cinnabar CdTe [P3121], Nb substituting for Cd, 1 in 12
functional: DFT (PBEsol)
remark: doubtful: the moment doesn't fit the electron count, so bands are partly filled on this k-mesh
total magnetization of the cell: 1.556 μ_B
maximum local spin moment: 1.107 μ_B

In2Ga2S3Te [Pm, No. 6], neutral antisite Te on the In sublattice (6-fold site), 32-atom supercell
functional: DFT (r2SCAN)
theoretical largest gap near E_F: 0.463 eV
theoretical gap between the highest occupied and lowest unoccupied levels: 0.000 eV

Mg2Zn3Se4Te [R3m, No. 160], neutral Mg vacancy (next to 1 Se and 3 Te), relative to the pure elements, supercell of 40 atoms
functional: PET-OMat-S (machine-learned potential)
formation energy: 2.7 eV

V4AlB5 [Amm2, No. 38]
functional: DFT (PBEsol)
volume: 9 Å³ per atom